Within LAK on r2SCAN geometries, the nearest metal to an H on metal at an O vacancy holding one H (charge +1) in amorphous gallium-zinc oxide (1:2 Ga:Zn) (remark: such values missed their lab check; a learned potential made the glass; some sites include a lasting rearrangement of the glass) is found to have a mean absolute ⁶⁷Zn NQCC (C_Q) across 5 sites where that atom is Zn of 17.8 MHz, a ⁶⁷Zn NMR quadrupolar coupling magnitude abs(C_Q), lowest of 5 Zn sites of 13.3 MHz, a largest absolute ⁶⁷Zn quadrupole coupling constant C_Q among 5 sites occupied by Zn of 20.5 MHz, a standard deviation (1σ) of the magnitude of the ⁶⁷Zn quadrupolar coupling constant C_Q over 5 Zn sites of 3.1 MHz, a site-averaged magnitude of the ⁷¹Ga NMR quadrupolar coupling C_Q (16 such Ga sites) of 17.1 MHz and a min abs(C_Q) of ⁷¹Ga for 16 sites with Ga as that atom of 8.5 MHz.
The metal atom (of those within 4 Å) whose 1s level changes most at interstitial H (charge +1) in InGaZnO₄ (amorphous) was studied in LAK on r2SCAN geometries (remark: such values missed their lab check; a learned potential made the glass; some sites aren't minima in HSE06; some sites include a lasting rearrangement of the glass), where its mean absolute ⁶⁷Zn NQCC (C_Q) across 27 sites where that atom is Zn equals 24.3 MHz, its ⁶⁷Zn NMR quadrupolar coupling magnitude abs(C_Q), lowest of 27 Zn sites equals 8.9 MHz, its largest absolute ⁶⁷Zn quadrupole coupling constant C_Q among 27 sites occupied by Zn equals 52.3 MHz, its standard deviation (1σ) of the magnitude of the ⁶⁷Zn quadrupolar coupling constant C_Q over 27 Zn sites equals 9.7 MHz and its ⁶⁷Zn NQCC magnitude abs(C_Q), averaged over the 9 sites where it is bonded to 5 O equals 16.1 MHz.